Simulation summary

Formula	Space group	Case	Theory	Remark	Result
Sc4Zn2SeS	Amm2	1 + 1 superlattice	PET-MAD-S 1.6 (machine-learned potential)	-	bulk modulus K 77 GPa
Nb2SiC	P63/mmc	-	DFT-PBEsol	-	589 nm reflectivity 54.05 %; optical constant n at 589 nm 2.864; optical constant n at 193 nm 1.909; imaginary refractive index (193 nm) 2.425
Be4IrAl	F-43m	-	DFT-HSE06	-	median energy of optical excitations 4.667 eV
MnCoRu4Sb2	P4/mmm	2 + 2 superlattice	PBEsol+DMFT	not the ground state	maximum dynamically screened moment of a d shell in the paramagnetic state 3.584 Bohr magnetons; largest unscreened (instantaneous) d-shell local moment 3.748 Bohr magnetons
Ta8MnFeP2	P4/m	2 + 2 superlattice	PBEsol+DMFT	-	maximum dynamically screened moment of a d shell in the paramagnetic state 0.522 Bohr magnetons; largest unscreened (instantaneous) d-shell local moment 1.994 Bohr magnetons; quasiparticle mass enhancement 1.164
Nb2AlGa	P2/c	2 + 2 superlattice	DFT-r2SCAN	-	mass density 7.030 g/cm³; average nearest-neighbour interatomic distance 2.537 Å; a-axis length 5.181 Å; unit-cell parameter b 5.179 Å; lattice constant c 10.28 Å; conventional unit cell angle β 104.6 deg
Sc6In2CN	P4/mmm	2 + 2 superlattice	vdW-DF-cx	-	density of electronic states g(E) within roughly 0.4 eV on either side of the Fermi level 0.375 states/eV per atom
Eu2Li2Te2HF	P-4m2	1 + 1 superlattice	DFT-PBEsol	-	mass density 6.112 g/cm³; average nearest-neighbour interatomic distance 2.593 Å; a-axis length 4.221 Å; lattice constant c 9.042 Å; mean interatomic distance between fluorine and its 4 nearest neighbouring atoms 2.446 Å; mean interatomic distance between hydrogen and its 4 nearest neighbouring atoms 2.446 Å
YLuAg2Te4	P-3m1	2 + 2 superlattice	DFT-r2SCAN	-	ΔE_f -1.05 eV per atom
Ta2Co3Ru	R-3m	-	PET-OMat-S (machine-learned potential)	-	ΔE_f -0.19 eV per atom
Mo2AsP	Pmm2	3 + 3 superlattice	DFT-PBEsol	-	calculated band gap 0.00 eV
Zr4Co3Ga	P4/mmm	-	SOGGA11	-	density of electronic states g(E) within roughly 0.4 eV on either side of the Fermi level 1.008 states/eV per atom; spin polarisation near the Fermi level -2.35 %; maximum local spin moment 0.691 Bohr magnetons
HfCrCu6	P4/mmm	1 + 1 superlattice	DFT (LDA)	-	net spin moment 0.55 μ_B/atom
ZnGa2Se2S2	P-42m	2 + 2 superlattice	DFT-HSE06	-	calculated band gap 2.41 eV
Hf4Co2NiPd	Pmm2	2 + 2 superlattice	DFT-r2SCAN	-	mean interatomic distance between palladium and its 9 nearest neighbouring atoms 2.736 Å
TaNbS4	R3m	2 + 2 superlattice	SG4	doubtful: it includes the strain energy of another functional's geometry	ΔE_f -1.07 eV per atom
CrHfN2	I41/amd	-	DFT-PBEsol	-	density of electronic states g(E) within roughly 0.4 eV on either side of the Fermi level 0.324 states/eV per atom; spin polarisation near the Fermi level -3.62 %; maximum local spin moment 2.508 Bohr magnetons; E_MAE (easy axis > 0) -0.022 meV per atom; uniaxial magnetocrystalline anisotropy constant K_u (positive for easy axis) -0.354 MJ/m³; orbital moment of the most magnetic element -0.016 Bohr magnetons
GeSeS	P-4m2	2 + 2 superlattice	PET-OMat-S+D3(BJ) (machine-learned potential)	-	ΔE_f -0.30 eV per atom
Pd6SeS	C2/m	2 + 2 superlattice	TASK	-	density of electronic states g(E) within roughly 0.4 eV on either side of the Fermi level 0.477 states/eV per atom
Hf4ZnSn	P4/nmm	2 + 2 superlattice	DFT-r2SCAN	-	density of electronic states g(E) within roughly 0.4 eV on either side of the Fermi level 0.592 states/eV per atom
CeZrS4	P4/mmm	1 + 1 superlattice	DFT-HSE06	-	calculated band gap 0.79 eV
La4PTeSe2	P2/m	-	DFT-r2SCAN	-	a-axis length 7.533 Å; unit-cell parameter b 4.357 Å; lattice constant c 7.678 Å; mass density 6.086 g/cm³; average nearest-neighbour interatomic distance 3.045 Å; conventional unit cell angle β 109.2 deg
AgAuZnGeTe4	I-4	1 + 1 superlattice	DFT-r2SCAN	-	V/N 30.2 Å3/atom
Ni3Au	C2/m	-	EAM (force field)	-	Debye temperature from elastic constants 271.8 K
In2SeS	-	isolated sheet, two layers, turned 180°, S over Se	rev-vdW-DF2	-	calculated band gap 1.15 eV
KZrO3	C2/m	-	DFT-r2SCAN	-	electron band mass 1.08 m0
BaSrLa2N2O2	R3m	2 + 2 superlattice	DFT-HSE06	-	ΔE_f -2.03 eV per atom
HfZrZnN	Amm2	1 + 1 superlattice	r2SCAN+SOC	doubtful: it includes the strain energy of another functional's geometry	ΔE_f -1.12 eV per atom
InAu2Bi	Amm2	-	DFT-HSE06	doubtful: it includes the strain energy of another functional's geometry	ΔE_f -0.10 eV per atom
Nb2V2PdIn	Cmmm	1 + 1 superlattice	PET-OMAD-S (machine-learned potential)	-	ΔE_f -0.07 eV per atom
Pd4Ag2AlGa	Pmmm	1 + 1 superlattice	SevenNet-l3i5 (machine-learned potential)	-	V/N 15.9 Å3/atom
TiBr2I2	Cmmm	-	r2SCAN+D3(BJ)	-	ΔE_f -1.29 eV per atom